bare GaN(10-10), ordered monolayer of the thiol C7H8S (R-SH → RS* + H*, R = benzyl, H* on a surface anion); BEEF-vdW on rev-vdW-DF2 geometries (remark: this kind of calculation missed its lab check); surface coverage that minimizes the energy per molecule (out of 2.43, 3.04 and 4.06) 2.43 molecules/nm²
clean Ta(110) single-crystal surface, ordered monolayer of the alkyne C6H10 (R-C≡CH → RCC* + ½ H2, R = butyl); optB88-vdW on rev-vdW-DF2 geometries (remark: this kind of calculation missed its lab check); surface coverage that minimizes the energy per molecule (out of 3.72, 4.35 and 5.21) 4.35 molecules/nm²
bare Ir(111), ordered monolayer of the alkyne C8H6 (R-C≡CH → RCC* + ½ H2, R = phenyl); r2SCAN+rVV10 on rev-vdW-DF2 geometries (remark: this kind of calculation missed its lab check); surface coverage that minimizes the energy per molecule (out of 3.93, 4.49 and 5.24) 3.93 molecules/nm²
bare Rh(111), ordered monolayer of the phosphonic acid C4H11O3P (R-PO(OH)2 → RPO3H* + ½ H2, R = butyl); BEEF-vdW on rev-vdW-DF2 geometries (remark: this kind of calculation missed its lab check); surface coverage that minimizes the energy per molecule (out of 3.22, 4.02 and 4.6) 3.22 molecules/nm²
bare anatase TiO2(101), ordered monolayer of the carboxylic acid C12H25NO2 (R-COOH → RCOO* + H*, R = 11-aminoundecyl, H* on a surface anion); r2SCAN+rVV10 on rev-vdW-DF2 geometries (remark: this kind of calculation missed its lab check); surface coverage that minimizes the energy per molecule (out of 2.58, 3.45 and 5.17) 2.58 molecules/nm²
bare tetragonal SrTiO3(001), TiO2-ended, ordered monolayer of the amine C6H7N (R-NH2 → RNH2*, R = phenyl); optB88-vdW on rev-vdW-DF2 geometries (remark: this kind of calculation missed its lab check; at one density or more, not every molecule is bonded to the surface); surface coverage that minimizes the energy per molecule (out of 2.2, 3.3 and 4.95) 2.20 molecules/nm²
bare AlN(10-10), ordered monolayer of the amine C6H7N (R-NH2 → RNH2*, R = phenyl); BEEF-vdW on rev-vdW-DF2 geometries (remark: this kind of calculation missed its lab check; at one density or more, protons moved, so the layer isn't quite the equation's product); surface coverage that minimizes the energy per molecule (out of 2.59, 3.24 and 4.32) 3.24 molecules/nm²
clean Nb(110) single-crystal surface, ordered monolayer of the phosphonic acid C4H11O3P (R-PO(OH)2 → RPO3H* + ½ H2, R = butyl); BEEF-vdW on rev-vdW-DF2 geometries (remark: this kind of calculation missed its lab check); surface coverage that minimizes the energy per molecule (out of 3.72, 4.34 and 5.21) 3.72 molecules/nm²
adsorbate-free TiC(100), ordered monolayer of the thiol C12H26S (R-SH → RS* + ½ H2, R = dodecyl); optB88-vdW on rev-vdW-DF2 geometries (remark: this kind of calculation missed its lab check); surface coverage that minimizes the energy per molecule (out of 3.57, 4.29 and 5.36) 3.57 molecules/nm²
clean Al(111) single-crystal surface, ordered monolayer of the phosphonic acid C2H7O3P (R-PO(OH)2 → RPO3H* + ½ H2, R = ethyl); rev-vdW-DF2 (remark: this kind of calculation missed its lab check); surface coverage that minimizes the energy per molecule (out of 3.63, 4.15 and 4.84) 3.63 molecules/nm²
Si(111), with one OH on each top Si atom, ordered monolayer of the aminosilane C14H16F17NSi (O-H* + R-SiMe2(NMe2) → O-SiMe2R* + HNMe2, R = 1H,1H,2H,2H-perfluorodecyl); BEEF-vdW on rev-vdW-DF2 geometries (remark: this kind of calculation missed its lab check); surface coverage that minimizes the energy per molecule (out of 2.23, 2.61 and 3.13) 2.23 molecules/nm²
clean Cu(111) single-crystal surface, ordered monolayer of the carboxylic acid C8H8O2 (R-COOH → RCOO* + ½ H2, R = benzyl); rev-vdW-DF2 (remark: this kind of calculation missed its lab check); surface coverage that minimizes the energy per molecule (out of 3.64, 4.55 and 5.21) 4.55 molecules/nm²
adsorbate-free NiAl(110), ordered monolayer of the thiol C11H24S (R-SH → RS* + ½ H2, R = undecyl); optB88-vdW on rev-vdW-DF2 geometries (remark: this kind of calculation missed its lab check); surface coverage giving the lowest energy per molecule, out of 3.46 and 4.33 3.46 molecules/nm²
clean Pt(111) single-crystal surface, ordered monolayer of the carboxylic acid C9H18O2 (R-COOH → RCOO* + ½ H2, R = octyl); r2SCAN+rVV10 on rev-vdW-DF2 geometries (remark: this kind of calculation missed its lab check); surface coverage that minimizes the energy per molecule (out of 3.75, 4.28 and 5) 5.00 molecules/nm²
clean Ag(111) single-crystal surface, ordered monolayer of the thiol C7H8S (R-SH → RS* + ½ H2, R = benzyl); r2SCAN+rVV10 on rev-vdW-DF2 geometries (remark: this kind of calculation missed its lab check; without the metal adatoms that real thiolates bind); surface coverage that minimizes the energy per molecule (out of 3.47, 3.97 and 4.63) 4.63 molecules/nm²
bare rutile GeO2(110), ordered monolayer of C6H6O (R-OH → RO* + H*, R = phenyl, H* on a surface anion); rev-vdW-DF2 (remark: this kind of calculation missed its lab check; sensitive to the slab's thickness; at one density or more, protons moved, so the layer isn't quite the equation's product); surface coverage that minimizes the energy per molecule (out of 2.8, 3.74 and 4.2) 2.80 molecules/nm²